Simulation summary

| formula | symmetry | system | method | remark | result |
|---|---|---|---|---|---|
| amorphous multicomponent oxide with In, Ga and Zn cations in a mole ratio of 4:2:3 | - | O atom (bonded to 2 In, 1 Ga and 1 Zn; 2.77 Å from the defect) at an O vacancy (charge 0; the missing O was bonded to 3 In and 1 Zn; nearest metals In at 1.9 Å, In at 2.2 Å, Zn at 2.3 Å, In at 2.3 Å and Zn at 3.2 Å) | LAK on r²SCAN geometries | such values missed their lab check; a learned potential made the glass; it may ionize in a larger cell | oxygen-17 quadrupolar coupling C_Q 1.94 MHz |
| WHfSi | Pnma | r²SCAN meta-GGA geometry, axes labelled c, a, b from longest to shortest | PBEsol | - | G/A (ballistic) across (001) 0.377 ×10¹⁵ S/m²; G/A (ballistic) across (100) 0.442 ×10¹⁵ S/m²; G/A (ballistic) across (010) 0.333 ×10¹⁵ S/m²; G/A (ballistic) across (110) 0.355 ×10¹⁵ S/m²; G/A (ballistic) across (101) 0.413 ×10¹⁵ S/m²; G/A (ballistic) across (011) 0.332 ×10¹⁵ S/m² |
| CH3OH/Rh(111) adsorption system | - | - | rev-vdW-DF2 | this method missed its lab check on binding energies | ΔG of adsorption at 200 °C and a pressure of 10 Pa, harmonic adsorbate model 0.52 eV; ΔG of adsorption at 300 °C and a pressure of 10 Pa, harmonic adsorbate model 0.75 eV; ΔG of adsorption at 400 °C and a pressure of 10 Pa, harmonic adsorbate model 0.97 eV |
| amorphous form of InGaZnO4 | - | O atom (bonded to 3 In and 1 Ga; 3.44 Å from the defect) at an O vacancy holding one H (charge +1; as H on metal; the missing O was bonded to 1 In, 1 Ga and 1 Zn; nearest metals Zn at 2.0 Å, Ga at 2.0 Å, In at 2.5 Å, Ga at 2.7 Å and Ga at 3.1 Å) | LAK on r²SCAN geometries | such values missed their lab check; a learned potential made the glass; the sign means little, as η is near 1 | oxygen-17 quadrupolar coupling C_Q -2.17 MHz |
| single gas-phase pair of neutral Pt and Au atoms | - | pair energy minus the sum of the isolated-atom energies, lowest state found | scalar-relativistic r²SCAN | not checked against measurements; lacks spin-orbit coupling, which matters here | interatomic potential at 2 Å 0.230 eV; interatomic potential at 2.2 Å -1.983 eV; interatomic potential at 2.4 Å -2.542 eV |
| P-doped 2H-WS2 (P63/mmc, 6.25% of S sites substituted, 2.3×10²¹ cm⁻³) | - | bulk layered structure, periodically repeated neutral impurities, r2SCAN+rVV10 lattice of the pure host, spin-orbit coupling not included | LAK on r²SCAN+rVV10 geometries | the same calculation in HSE06 missed its lab check | optical mass for E ∥ c in the rigid-band model of the undoped crystal at matched hole density 1.09 mₑ; optical mass for E ⊥ c in the rigid-band model of the undoped crystal at matched hole density 0.764 mₑ |
| dissociation step AlH(N(CH3)3)(ad) → AlH(ad) + N(CH3)3(ad) on the W(110) slab | - | - | harmonic transition-state theory on optB88-vdW//rev-vdW-DF2 | the same calculation in rev-vdW-DF2 missed its lab check on barriers | log10 k_fwd (s⁻¹) at 200 °C 2.1; log10 k_fwd (s⁻¹) at 300 °C 4.1; log10 k_fwd (s⁻¹) at 400 °C 5.4; log₁₀(k_−1/s⁻¹), reverse step, per site with θ = 1 for each reacting adsorbate, T = 300 °C 7.8 |
| clean TiO2-terminated (001) surface of tetragonal SrTiO3 | - | etch step *TiF2 + HF(g) → *TiF2-F + H (on 1 O) (HF splitting its H-F bond; once the site has reacted with 2 HF), periodic surface cell, 1.21 nm² in area | rev-vdW-DF2//r²SCAN+rVV10 | not checked against measurements; the reference surface relaxed to a lower form | E_ads of the reactant prior to reaction (more negative = stronger binding) -0.45 eV |
| splitting of a free S3 molecule into neutral S2 and S fragments | - | parent molecule: trisulfur | PBE0-D3(BJ)//ωB97X-D3(BJ) | not checked against measurements | bond dissociation energy at 0 K 2.57 eV |
| Sc solute at the Σ3 (111)[1-10] STGB in fcc Cu | - | 0.66 nm² per solute atom | RPBE | the same calculation in r2SCAN missed its lab check | lowest segregation energy, referenced to a substitutional site in bulk Cu (negative values favour segregation) 0.04 eV |
| gas-phase dissociative electron attachment e⁻ + Hf(NEtMe)3 → Hf(NEtMe)2 + NEtMe⁻ | - | - | r²SCAN-D4//ωB97X-D3(BJ) | not checked against measurements | thermodynamic threshold (T = 0 K) 3.57 eV |
| amorphous multicomponent oxide with In, Ga and Zn cations in a mole ratio of 2:1:1 | - | O atom (bonded to 2 In and 1 Ga; 2.72 Å from the defect) at an O vacancy holding one H (charge -1; as H on metal; the missing O was bonded to 1 In and 2 Ga; nearest metals Ga at 1.9 Å, In at 2.0 Å, Ga at 2.7 Å, Zn at 3.1 Å and Zn at 3.3 Å) | r2SCAN | not checked against measurements; a learned potential made the glass; it may ionize in a larger cell; metals trap two of the electrons, and in HSE06 such forms are almost never as stable as charge +1; without the cell's charged background, about 0.2 eV higher per unit of positive charge; with the core hole its sign may differ | initial-state O 1s core-level shift (CLS) from the mean O binding energy in the defect-free film 0.01 eV; initial-state ΔBE(O 1s) vs. the same atom without the defect 0.25 eV |
| zinc blende InP | - | nearest-neighbor Vac_{In}–Vac_{P} pair, charge 0, atom: In with 3 P at 2.49 to 2.52 Å, 3.1 Å from the defect | PBEsol ΔSCF on r²SCAN geometries | such values missed their lab check, which had only other elements; one k-point can split like atoms by about 0.3 eV; less sure, as charge may have moved towards the hole | In 3d binding energy shift with respect to the pristine bulk 0.62 eV |
| gaseous AuMe3 | - | name: trimethylgold | binary-encounter-Bethe (BEB) theory on Hartree-Fock orbitals with an ωB97M-V threshold | not checked against measurements; Hartree-Fock's electronic state may differ from DFT's | 70 eV total electron ionisation (EI) cross-section 14.7 Å²; 100 eV total electron ionisation (EI) cross-section 14.4 Å²; 200 eV total electron ionisation (EI) cross-section 11.6 Å²; 500 eV total electron ionisation (EI) cross-section 6.87 Å²; 1000 eV total electron ionisation (EI) cross-section 4.19 Å² |
| amorphous In-Ga oxide (In:Ga = 1:1) | - | In atom (bonded to 5 O; to 6 O without the defect; 3.55 Å from the defect) at interstitial H (charge -1; as H on metal; nearest metals In at 1.8 Å, Ga at 2.7 Å, In at 2.8 Å, Ga at 2.9 Å and Ga at 3.1 Å) | HSE06 on r²SCAN geometries | such values missed their lab check, which had only other elements; a learned potential made the glass; usually not the lowest form at this charge | ¹¹⁵In NQCC (C_Q) -338 MHz |
| gaseous Hf(NH2)2(NMe2) | - | name: diamido(dimethylamido)hafnium | ωB97M-V without VV10//ωB97X-D3(BJ) | - | net dipole moment 0.20 D |
| gas-phase reaction BiHMe2 → BiMe2 + H | - | - | ωB97M(2)//PBE0-D3(BJ) | not checked against measurements | BDE_298 247.6 kJ mol⁻¹ |
| gas-phase reaction SiH2Br2 + NH3 → SiHBr2(NH2) + H2 | - | - | transition-state theory on CCSD(T)//PBE0-D3(BJ) | not checked against measurements; the barrier from the reactants' complex may be much higher | log10 k_eff (s⁻¹) per molecule at 100 Pa co-reactant pressure and 200 °C -14.3; log10 k_eff (s⁻¹) per molecule at 100 Pa co-reactant pressure and 300 °C -11.3; log10 k_eff (s⁻¹) per molecule at 100 Pa co-reactant pressure and 400 °C -9.2 |
| α-quartz SiO2 | P3221 | Be on Si's site, charge -1, spin 1/2, about C1 symmetry, nucleus: Si with 4 O at 1.61 to 1.62 Å, 1.61 Å from the atom with the most spin | DD-PBE0 on HSE06 geometries | the isotropic part lacks core polarization | ²⁹Si isotropic hf coupling (A_xx + A_yy + A_zz)/3 23.9 MHz; axial component b of the ²⁹Si hyperfine tensor (A∥ = a + 2b) 0.81 MHz |
| β-Si3N4(0001) (NH2: 6.0 nm⁻², NH: 6.0 nm⁻²) | - | etch step (*N)2(*NH)Si(OH) + HF(g) + H2O(g) → (*N)2SiF(OH)···*NH2 + H2O(g) (HF adding across the Si-N back bond (to *NH), with H2O as the proton's relay), simulation box with 1.50 nm² in-plane area | rev-vdW-DF2//r²SCAN+rVV10 | r2SCAN+rVV10 missed its lab check on barriers; a better way to the gas may need less | ΔE_overall (maximum of later-state minus earlier-state energy, incl. desorption) 1.88 eV |
| scission of the Si-N bond of Si(NH2)2F-NHSiH3 (a Si3N4 model cluster) by H2F3⁻ in aqueous solution | - | associative pathway, 3 additional explicit waters, etchant concentration 1 mol/L | B3LYP-D4/C-PCM | this method missed its lab check; probably overstates the barrier, as another protonated group would leave first; ωB97M-V's Si-N barriers are far below those from measured etch rates | increase in Gibbs energy at 25 °C across the pair of points setting the barrier in ωB97M-V 44.2 kJ mol⁻¹ |
| TaSi2 | P6222 | vacancy-assisted Ag migration, substitutional on the Si site, paired with V_Si | r2SCAN | this method missed its lab check | extrinsic diffusion activation energy (fixed vacancy concentration) 0.92 eV |
| slab model of the monoclinic HfO2 (001) surface (P21/c, free-standing, 6 cation layers) | - | 4 H2O adsorbed on each surface per 26 Å² cell | r²SCAN+rVV10 | not checked against measurements | d_1,2 (cation layers numbered from the surface, mean of both surfaces) 2.610 angstrom; d_2,3 (cation layers numbered from the surface, mean of both surfaces) 2.589 angstrom; d_3,4 (cation layers numbered from the surface, mean of both surfaces) 2.593 angstrom |
| atomic H adsorbed on Sc/Si-terminated ScSi(010) (axes c < a < b) | - | - | RPBE//rev-vdW-DF2 | the same calculation in rev-vdW-DF2 missed its lab check | H2(g)-referenced formation energy -0.30 eV |
| Ir(111)-(2×2) with 0.25 ML of O in fcc sites | - | adsorbed atomic F, coverage = 0.98/nm2 | r²SCAN on r²SCAN+rVV10 geometries | - | Φ_(surface+adsorbate) 6.12 eV |
| excess Mg atom in non-crystalline Al2O3 | - | in charge state +2, mean value across supercells | r2SCAN | a learned potential made the glass | Q_Bader(Mg) at the saddle point of the migration path 1.75 e; N↑ − N↓ at the saddle point of migration 0 μ_B; Mg nearest-neighbor distance at the top of the migration barrier 1.87 angstrom; distortion energy of the amorphous matrix at the saddle point for migration 4.17 eV |
| missing oxygen atom in amorphous In-Zn oxide with an In-to-Zn atomic ratio of 1:2 | - | number of atoms: 156, sample index: 4, Fermi level: CBM, reference: ½O2 | HSE06 | a learned potential made the glass; not checked against measurements | E_form,min + E_mig (long-range), charge +2 2.48 eV |
| the aqueous cleavage of the Si-N bond of SiH3-NHSiH3 (a cluster model of hydrogen-rich nitride or polysilazane) by F⁻ | - | 3 further explicit waters, etchant at 1 mol/L, associative path | ωB97M-V/SMD//B3LYP-D4 | this method missed its lab check | G(reactant complex) − G(separated reactants) at 25 °C 22.8 kJ mol⁻¹; Gibbs energy of activation Δ‡G for TS1 measured from the isolated reactants (formation of the Si-F bond, 25 °C) 40.2 kJ mol⁻¹; Gibbs energy change from the separated reactants to the first intermediate (adduct) at 25 °C 37.4 kJ mol⁻¹; free energy of the hydrogen-transfer transition state TS2 with respect to the isolated reactants at 25 °C 64.9 kJ mol⁻¹; ΔG(separated reactants → adduct Int2) at 25 °C 53.2 kJ mol⁻¹; ΔG(separated reactants → product complex) at 25 °C 11.9 kJ mol⁻¹ |
| gas-phase dissociative ionization e⁻ + Si(iBu)F2 → Si(iBu)F⁺ + F + 2 e⁻ | - | - | ωB97M-V//ωB97X-D3(BJ) | not checked against measurements | thermodynamic threshold (T = 0 K) 13.23 eV |
| Ce-doped antipolar orthorhombic Pbca HfO2 with 6.25% of the cation sites occupied by Ce | - | 0% biaxial strain relative to the polar phase's (111) plane, lowest-energy orientation for this phase, one Hf30Ce2O64 SQS cell | LDA | not checked against measurements | energy relative to the polar orthorhombic Pca2_1 film -13.4 meV per formula unit |
| cubic InAs | F-43m | Fe_{i} | r²SCAN+rVV10 with HSE06 band edges | a lower state may be missing; a further charge may be stable; this method missed its lab check | q_max (stable charge states) 2 e; lowest charge state that is stable 0.00 e |
| PbIn4Sr3 | Cmcm | structure optimized with r2SCAN, axes chosen so that c > b > a | r²SCAN + Boltzmann transport with a constant mean free path | this method missed its lab check; the mean Hall coefficient's sign depends on the scattering that is assumed; the bands' parts of the mean Hall coefficient nearly cancel, so unequal scattering could change even its sign; so anisotropic that a polycrystal's value can lie far from the mean | low-field ordinary Hall constant at 295 K for a field applied along the a direction (positive if hole-like) -38.4 ×10⁻¹⁰ m³/C; low-field Hall coefficient R_0 for H ∥ b at T = 295 K -4.98 ×10⁻¹⁰ m³/C; ordinary weak-field Hall coefficient at 295 K with the field along the c axis (negative for electron-like carriers) 31.5 ×10⁻¹⁰ m³/C; orientationally averaged weak-field ordinary Hall coefficient at 295 K -3.96 ×10⁻¹⁰ m³/C |